r2SCAN run on orthorhombic ordered Cd0.5Hg0.5S0.5Se0.5 [Ima2, no. 46], +3% biaxial strain in the (001) plane finished: longest Hg–neighbour distance in the first coordination sphere = 2.679 angstrom, strain along the (001) plane normal = -4.654 %